DFT results

## Al-Pt-Pd compound Al5PtPd2 (space group I4/mmm, tetragonal)
rev-vdW-DF2 results
formation energy from the elements: -0.66 eV/atom

## SrCaS2O8 (space group R-3), +0.8% uniaxial strain along [0001]
MVS results
electron band mass: 0.50 m_0